DFT results

Within r2SCAN+U, Mg2Ta2VO8 (C2/c, No. 15) (remark: without LO-TO splitting) is found to have a highest optical phonon frequency at Γ of 841 1/cm.
Within r2SCAN+rVV10, BaMnSe2 (P21/c, No. 14) (remark: without LO-TO splitting) is found to have a highest optical phonon frequency at Γ of 242 1/cm.
Within r²SCAN, RbK2IrH6 (Fm-3m, No. 225) (remark: has imaginary modes; without LO-TO splitting) is found to have a highest optical phonon frequency at Γ of 2145 1/cm.
BaSnS2 (P21/c, No. 14) was studied in r2SCAN+rVV10 (remark: without LO-TO splitting), where its highest optical phonon frequency at Γ equals 291 1/cm.